{"formula": "molecule of O2 occupying an interstice in an amorphous oxide of In and Ga in the atomic ratio 2:1", "case": "site: beside a void, form at q = 0: triplet O2, metal bonds: none on either O", "xc": "DFT (r2SCAN)", "remark": "a learned potential made the glass; not checked against measurements, and a related check on crystals missed; one site in one model; in a larger cell the conduction band may take its electrons", "transition level (0/2−) below Ec [eV]": -0.07, "double acceptor level (−/2−) below Ec [eV]": -0.37}
{"formula": "F_O defect in a-In-Zn-O (In/Zn = 1/5)", "case": "on a fourfold-coordinated O site with Zn (1.90, 1.91, 1.92 Å) and In (2.30 Å) neighbors in the pristine host", "xc": "DD-PBE0", "remark": "a learned potential made the glass; not checked against measurements; one site in one model; may include the glass's own relaxation; the ion has left its site, so it's more like an interstitial near a neutral vacancy", "transition level (+/−) below Ec [eV]": -0.18}
{"formula": "Cl on O's site in amorphous In-Ga-Zn oxide (In:Ga:Zn = 10:1:1)", "case": "at an O site originally bonded to In at 2.08 Å, Zn at 2.09 Å, In at 2.11 Å, In at 2.52 Å", "xc": "DD-PBE0", "remark": "a learned potential made the glass; not checked against measurements; one site in one model; may include the glass's own relaxation; includes a lasting rearrangement of the glass", "transition level (+/−) below Ec [eV]": -1.22}
{"formula": "interstitial molecular O2 in amorphous In-Ga-Zn-O with In:Ga:Zn of 1:2:1", "case": "void-adjacent site, q = 0 geometry: triplet O2, d(O–Zn) = 2.37 Å, no metal bond on the second O", "xc": "HISS", "remark": "a learned potential made the glass; not checked against measurements, and a related check on crystals missed; one site in one model; includes a lasting rearrangement of the glass", "transition level (0/2−) below Ec [eV]": 1.13, "acceptor level (0/−) below Ec [eV]": 1.10, "double acceptor level (−/2−) below Ec [eV]": 1.17}
{"formula": "self-trapped-hole peroxide center with net charge +2 in amorphous Ga-Zn mixed oxide ([Ga]:[Zn] = 5:1)", "case": "on atoms at most a few Å from an O site at the VB maximum, starting bond distances to Ga/Ga/Zn = 1.83/1.84/2.01 Å", "xc": "DFT (r2SCAN)", "remark": "a learned potential made the glass; not checked against measurements, and a related check on crystals missed; one site in one model", "transition level (2+/0) below Ec [eV]": 2.38, "transition level (2+/0) above Ev [eV]": 0.00}
{"formula": "interstitial O in amorphous Ga-Zn oxide (Ga:Zn = 2:1)", "case": "at a site where it rests at charge 0 as a peroxide ion, with O bonded to Ga at 1.89 Å, Ga at 2.00 Å, Zn at 2.45 Å, and O bonded to Zn at 1.97 Å, Ga at 2.07 Å", "xc": "DD-PBE0", "remark": "a learned potential made the glass; not checked against measurements, and a related check on crystals missed; one site in one model", "transition level (0/2−) below Ec [eV]": 1.99, "transition level (0/2−) above Ev [eV]": 2.64}
{"formula": "Cl_O defect in a-In-Zn-O (In/Zn = 5/1)", "case": "avg. over sites", "xc": "DD-PBE0", "remark": "a learned potential made the glass; not checked against measurements; some sites trap no further electrons; some of its traps are shallow in r2SCAN, and may ionise in a larger cell", "transition level (+/−) below Ec [eV]": -1.23}
{"formula": "an interstitial O2 molecule in amorphous InGaZnO4 of low density (4.75 g/cm³)", "case": "at a site beside a void where it rests at charge 0 as a triplet O2 molecule, with O bonded to no metal, and O bonded to no metal", "xc": "HISS", "remark": "a learned potential made the glass; not checked against measurements, and a related check on crystals missed; one site in one model; includes a lasting rearrangement of the glass", "transition level (0/2−) below Ec [eV]": 0.50, "double acceptor level (−/2−) below Ec [eV]": 0.20}
{"formula": "N on O's site in amorphous In-Ga-Zn oxide (In:Ga:Zn = 2:3:1)", "case": "at an O site originally bonded to Ga at 1.85 Å, Ga at 2.02 Å, In at 2.09 Å", "xc": "DD-PBE0", "remark": "a learned potential made the glass; not checked against measurements, and a related check on crystals missed; one site in one model; includes a lasting rearrangement of the glass", "transition level (+/−) below Ec [eV]": 0.99, "transition level (+/−) above Ev [eV]": 2.69}
{"formula": "N on O's site in amorphous In-Ga-Zn oxide (In:Ga:Zn = 1:1:2)", "case": "at an O site originally bonded to Ga at 1.79 Å, Ga at 1.85 Å, Zn at 1.94 Å", "xc": "DFT (r2SCAN)", "remark": "a learned potential made the glass; not checked against measurements, and a related check on crystals missed; the RPA puts such levels lower in energy; one site in one model", "transition level (+/−) below Ec [eV]": 0.67}
{"formula": "nitrogen substituting for oxygen in amorphous indium gallium zinc oxide (In:Ga:Zn = 2:1:1)", "case": "oxygen site, original nearest neighbors: Zn 1.97 Å, In 2.16 Å, In 2.18 Å, In 2.26 Å", "xc": "HSE06 (relaxed in HSE06)", "remark": "a learned potential made the glass; not checked against measurements, and a related check on crystals missed; one site in one model", "donor level (+/0) below Ec [eV]": 1.03, "acceptor level (0/−) below Ec [eV]": 0.99, "transition level (+/−) above Ev [eV]": 1.45, "donor level (+/0) above Ev [eV]": 1.43, "acceptor level (0/−) above Ev [eV]": 1.47}
{"formula": "fluorine substituting for oxygen in amorphous indium gallium zinc oxide (In:Ga:Zn = 1:1:4)", "case": "O site, d(O–Ga) = 1.84, 1.88 Å and d(O–Zn) = 2.02, 2.25 Å in the pristine structure", "xc": "HISS", "remark": "a learned potential made the glass; not checked against measurements; one site in one model; includes a lasting rearrangement of the glass", "transition level (+/−) below Ec [eV]": -0.64}